Simulation summary

[ωB97M-V//ωB97X-D3(BJ)] gas-phase addition Nb((CH3)3CN)(N(CH3)2)3 + SiH2Cl2 → Nb(SiH2ClNC(CH3)3)(N(CH3)2)3Cl: Eckart κ(T) for the highest transition state at T = 100 °C = 1, Eckart κ(T) for the highest transition state at T = 200 °C = 1, Eckart κ(T) for the highest transition state at T = 300 °C = 1, Eckart κ(T) for the highest transition state at T = 400 °C = 1
[DFT-r2SCAN] 4H-silicon carbide [P6_3mc, hexagonal], complex of an O atom occupying a C lattice site and H at an interstitial site, cubic-like C lattice site (k), N↑ − N↓ = 0 at charge +1 and 1 at charge 0 (moments in μB), local-minimum but not lowest-energy structure at charge +1 (remark: such energies were too low in their lab check): vertical photoionization energy for electron emission from charge state 0 = 0.56 eV, vertical emission energy for radiative capture of a hole by the defect in charge state 0 = 2.05 eV
[transition-state theory on rev-vdW-DF2 on r2SCAN+rVV10 geometries] a-GeSe2, one CH4 molecule (remark: not checked against measurements; a learned potential made the glass; uncertain by an order of magnitude or more; a real film may be far more permeable; in some cells the gas only turns or shifts at the saddle, or the barrier is only a lower bound for its path, or a lower path may be missing): log10 of the permeability coefficient in mol/(m·s·Pa) at infinite dilution and 25 °C, median over 5 simulation cells = -30.6, log10 of the permeability coefficient in mol/(m·s·Pa) at infinite dilution and 200 °C, median over 5 simulation cells = -24.7, log10 of the permeability coefficient in mol/(m·s·Pa) at infinite dilution and 400 °C, median over 5 simulation cells = -21.6
[DFT-r2SCAN] Al at the Σ11 (113)[1-10] symmetric tilt grain boundary in fcc Au, most stable site, one solute atom per 0.71 nm²: closest Al-Au separation at the solute atom = 2.58 Å, Bader partial charge of the Al impurity atom = 1.91 e, volume of the Voronoi polyhedron around the Al solute = 16.5 Å³
[RPBE//rev-vdW-DF2] dissociation of adsorbed SiH3N(C(CH3)(NCH(CH3)2))(CH(CH3)2) into adsorbed iPr-amd and adsorbed SiH3 on Co/Si-terminated CoSi(100), iPr-amd: N,N'-diisopropylacetamidinate (remark: a lower, chelated state may have been missed; a lower path, on which other bonds change too, may exist; it probably has a faster way to split): activation energy from the adsorbed reactant = 1.79 eV
[rev-vdW-DF2] a 5-atom Zn cluster on monolayer MoTe2, unreacted with the surface (remark: the same calculation in r2SCAN+rVV10 missed its lab check): energy of the non-flat (heaped or upright) geometry referenced to the flat-lying geometry = 0.13 eV
[RPBE//rev-vdW-DF2] CHCHCCH* → C2H2* + CHC* on Hf/N-terminated HfN(100): activation energy from the adsorbed reactant = 1.43 eV
[r2SCAN ΔSCF on r2SCAN+rVV10 geometries] hydroxylated α-Al2O3(0001), with 15.3 bridging OH per nm², C atom (in a molecule with no bond to the surface; bonded to 3 H and C; one of 6 alike) of intact adsorbed Ir(acac)3, coverage 0.73 per nm² (remark: not checked against measurements): core-level C 1s binding-energy shift (relative to C bonded to 3 H and C in gaseous Ir(acac)3) = -0.84 eV, initial-state part of the C 1s shift (relative to C bonded to 3 H and C in gaseous Ir(acac)3) = 0.00 eV, final-state (screening) part of the C 1s shift (relative to C bonded to 3 H and C in gaseous Ir(acac)3) = -0.84 eV
[DFT-r2SCAN] amorphous In-Ga oxide (In:Ga = 1:5), O atom (bonded to 1 In and 2 Ga; 2.07 Å from the defect) at an O vacancy (charge +2; the missing O was bonded to 4 Ga; nearest metals Ga at 2.1 Å, Ga at 2.3 Å, Ga at 2.4 Å, Ga at 2.7 Å and Ga at 3.1 Å) (remark: not checked against measurements; a learned potential made the glass; includes a lasting rearrangement of the glass; without the cell's charged background, about 0.2 eV higher per unit of positive charge; with the core hole its sign may differ): O 1s binding energy shift without final-state effects, relative to the O average in the defect-free film = 0.45 eV, initial-state ΔBE(O 1s) vs. the same atom without the defect = 0.74 eV
[r2SCAN+rVV10] a free-standing (101) film of 8 cation layers cut from polar orthorhombic (Pca21) HfO2, polar axis c, with 1 × (O added as a peroxide) on each face per 36 Å² cell (remark: not checked against measurements; it may have no barrier to the lower form; only metastable): cation interlayer relaxation Δd_1,2 vs. bulk (counted from the P+ surface) = -25.2 %, cation interlayer relaxation Δd_2,3 vs. bulk (counted from the P+ surface) = 13.0 %, cation interlayer relaxation Δd_3,4 vs. bulk (counted from the P+ surface) = -5.0 %, cation interlayer relaxation Δd_4,5 vs. bulk (counted from the P+ surface) = 1.1 %
[r2SCAN molecular dynamics] amorphous Si2N2O with 1.7 NH2, 3.4 OH and 3.4 NH per nm², recoil ejection of H from the surface, kick along the outward normal to the H atom, which has 1 H-N bond to the surface and is outermost, 1.18 nm² cell at 0 K (remark: not checked against measurements; a learned potential made the glass): threshold energy for recoil ejection = 5.50 eV, recoil threshold in units of the frozen-atom removal energy = 1.09
[RPBE on r2SCAN geometries] Ta4N5 [I4/m], interstitial Ru (remark: not checked against measurements): E_sol(Ru) vs. bulk Ru = 3.82 eV
[DFT-r2SCAN] In at the coincidence interface of Ru(0001) with bcc Ta(110), substituting on the most open Ru site, one solute atom per 0.76 nm², matched at 6:5 surface cells, rotated by 19.5°, Ta strained by 0.2% and -1.8% (remark: not checked against measurements; an idealized interface, with no sites tried inside the Ta): segregation energy relative to a substitutional site in bulk Ru (negative = favorable segregation) = -0.35 eV
[rev-vdW-DF2] AlCl4 adsorbed on Al-terminated D023-ZrAl3(110): net Bader charge of the adsorbate = -2.09 e, work function change upon adsorption at one adsorbate per 1.47 nm² = 0.46 eV, highest-frequency harmonic mode of the adsorbate = 310 cm⁻¹
[DFT-r2SCAN] amorphous In2O3, O atom (bonded to 4 In at 2.14 to 2.20 Å), quenched, defect-free, sample ID 7 (remark: such values missed their lab check; a learned potential made the glass): C_Q(¹⁷O) = 2.58 MHz, electric field gradient asymmetry parameter = 0.32
[DFT-r2SCAN] amorphous gallium zinc oxide with an atomic Ga:Zn ratio of 1:1, O atom (neighbours Ga at 1.92 Å (which has 4 O), Ga at 1.92 Å (4 O), Zn at 2.14 Å (4 O), Zn at 2.15 Å (5 O); 5.27 Å from the defect) at an O vacancy holding one H (charge 0; as H on metal; the missing O was bonded to 2 Ga and 1 Zn; nearest metals Ga at 1.9 Å, Ga at 2.0 Å, Zn at 3.4 Å, Ga at 3.7 Å and Ga at 3.7 Å) (remark: a learned potential made the glass; this form is never the stable one in HSE06): site-projected s spin magnetisation (PAW sphere) = 0.009 electrons, p component of the local spin magnetization in the PAW sphere = 0.039 electrons
[ωB97M-V/C-PCM//B3LYP-D4] Si-Cl cleavage in Si(SiH3)3-Cl by F⁻ (halogen-etched Si cluster model, aqueous), 6 additional explicit water molecules, 1 M etchant, associative mechanism (remark: this method missed its lab check; rough, as its top isn't a saddle): activation free energy at 25 °C (largest rise from the reactants or any earlier minimum) = 29.8 kJ/mol, log10 of the pseudo-first-order Eyring rate constant per bond in s⁻¹ at 25 °C and 1 mol/L etchant = 7.6
[optB88-vdW//rev-vdW-DF2] decomposition of chemisorbed or physisorbed SiFN(CH3)2 to surface-bound SiN(CH3)2 and F on Si/Ti-terminated Ti5Si3(0001) (remark: not checked against measurements; the program warned about an electronic state): energy change of the surface reaction, each species adsorbed on its own = -0.68 eV
[RPBE//rev-vdW-DF2] SiH3 on CoSi2(111) with Si termination and an Co precoverage of 5.4 per nm², A = 1.12 nm² (remark: the same calculation in rev-vdW-DF2 missed its lab check on clean surfaces): energy of formation from SiH4(g) and H2(g) = -1.80 eV, change in adsorption energy relative to the clean surface (positive = weaker binding) = -1.34 eV
[G0W0@ωB97X-D3(BJ)//ωB97X-D3(BJ)] gaseous MoCl(CO)3, name: tricarbonylchloromolybdenum (remark: not checked against measurements): IE of occupied level 1, numbered from the top with degenerate levels merged = 8.6 eV, IE of occupied level 2, numbered from the top with degenerate levels merged = 8.9 eV, IE of occupied level 3, numbered from the top with degenerate levels merged = 9.0 eV, IE of occupied level 4, numbered from the top with degenerate levels merged = 9.2 eV, IE of occupied level 5, numbered from the top with degenerate levels merged = 11.7 eV, IE of occupied level 6, numbered from the top with degenerate levels merged = 11.9 eV
[DFT-r2SCAN] amorphous multicomponent oxide with In, Ga and Zn cations in a mole ratio of 4:2:3, O atom (bonded to 4 Zn; 3.64 Å from the defect) at an O vacancy holding one H (charge -1; as H on metal; the missing O was bonded to 1 In, 1 Ga and 2 Zn; nearest metals Ga at 1.7 Å, Zn at 1.9 Å, Zn at 1.9 Å, In at 2.6 Å and Ga at 3.2 Å) (remark: not checked against measurements; a learned potential made the glass; metals trap two of the electrons, and in HSE06 such forms are almost never as stable as charge +1; without the cell's charged background, about 0.2 eV higher per unit of positive charge; with the core hole its sign may differ): O 1s binding energy shift without final-state effects, relative to the O average in the defect-free film = 0.12 eV, initial-state ΔBE(O 1s) vs. the same atom without the defect = -0.03 eV
[TASK on r2SCAN geometries] Pb-doped Si3Ge (P-4m2, 1.5×10²¹ cm⁻³, 12.5% of Ge sites substituted), ordered alloy, neutral dopants in a periodic supercell, undoped r2SCAN lattice parameters, without SOC (remark: not checked against measurements): E_c(0.33 of Γ→Z) − E_CBM in the undoped host = 0.254 eV, doping-induced change in the energy of the electron valley at 0.33 along the Γ→Z line above the conduction band edge = 0.111 eV
[DFT-HSE06] cubic indium(III) phosphide [F-43m, cubic], Au atom occupying an In lattice site, charge +1, spin 3/2, about Td symmetry, nucleus: In with 4 P at 2.56 Å, 7.22 Å from the atom with the most spin, mean of 12 alike (remark: the ground state is unsure; the isotropic part lacks core polarization): ¹¹⁵In isotropic hyperfine constant = -5.83 MHz, ¹¹⁵In dipolar hyperfine coupling T (A∥ = A_iso + 2T) = -0.12 MHz
[LAK on r2SCAN geometries] amorphous indium gallium oxide with an atomic In:Ga ratio of 1:2, O atom (bonded to 3 Ga; to 1 In and 2 Ga without the defect; 3.00 Å from the defect) at an O vacancy (charge 0; the missing O was bonded to 3 Ga; nearest metals Ga at 1.5 Å, Ga at 1.5 Å, Ga at 2.4 Å, Ga at 3.0 Å and Ga at 3.0 Å) (remark: such values missed their lab check; a learned potential made the glass): C_Q(¹⁷O) = -5.14 MHz